First-principles data

When a neutral Pb antisite on the Cd site (Pb_Cd) in a sheet of Pb₃CdSSe₃ (32-atom simulation cell) is calculated with LDA (remark: doubtful), the E_vac − E_VBM is 4.89 eV.
When the (010) surface plane of Au₃Sn₂ (Fdd2) (thickness t = 3.5 Å) is calculated with TM, the calculated band gap Eg is 0.00 eV.